{"formula": "amorphous InGaZnO4 capped with amorphous SiO2", "case": "Ga atom (bonded to 4 O at 1.81 to 1.89 Å; 1.8 Å from the defect's centre; 4.4 Å into the amorphous InGaZnO4 from the interface) at a Ga vacancy with added 3 H (charge 0; 3.0 Å into the amorphous InGaZnO4 from the interface) in a stack", "xc": "PBEsol ΔSCF on HSE06 geometries", "remark": "atoms' shifts narrowly missed their lab check; one small model of the interface; includes a wider rearrangement of the stack; an unsure alignment; atoms move off their sites", "core-level Ga 2p binding-energy shift (relative to the same atom without the defect) [eV]": 0.37, "initial-state part of the Ga 2p shift (relative to the same atom without the defect) [eV]": 0.33, "final-state (screening) part of the Ga 2p shift (relative to the same atom without the defect) [eV]": 0.04}
{"formula": "Al2SiO5-on-GaN heterostructure with (0001) substrate orientation", "case": "Ga atom (bonded to 3 N at 1.87 to 1.89 Å; 0.0 Å from the defect's centre; 1.2 Å into the GaN from the interface at the Ga face (0001) of GaN) at a Ga dangling bond (backed by three N) (charge +1; 1.2 Å into the GaN from the interface at the Ga face (0001) of GaN) in a stack", "xc": "PBEsol ΔSCF on HSE06 geometries", "remark": "atoms' shifts narrowly missed their lab check; one small model of the interface", "core-level Ga 2p binding-energy shift (relative to the same atom without the defect) [eV]": 1.60, "initial-state part of the Ga 2p shift (relative to the same atom without the defect) [eV]": 1.60, "final-state (screening) part of the Ga 2p shift (relative to the same atom without the defect) [eV]": 0.00}
{"formula": "zinc blende GaP", "case": "Ag_Ga center, charge -2, atom: Ga with 4 P at 2.30 to 2.38 Å, 3.8 Å from the defect", "xc": "HSE06 ΔSCF on r²SCAN geometries", "remark": "such values missed their lab check, which had only other elements; one k-point can split like atoms by about 0.3 eV", "core-level Ga 2p binding-energy shift (relative to the perfect crystal) [eV]": -0.70}
{"formula": "amorphous In3GaZn2O8 capped with amorphous Al2O3", "case": "Ga atom (bonded to 4 O at 1.83 to 1.87 Å; 2.6 Å from the defect's centre; 6.1 Å into the amorphous In3GaZn2O8 from the interface) at an O vacancy (charge 0; 6.8 Å into the amorphous In3GaZn2O8 from the interface) in a stack", "xc": "HSE06 ΔSCF", "remark": "atoms' shifts narrowly missed their lab check; one small model of the interface; includes a wider rearrangement of the stack; atoms move off their sites", "core-level Ga 2p binding-energy shift (relative to the same atom without the defect) [eV]": -0.58}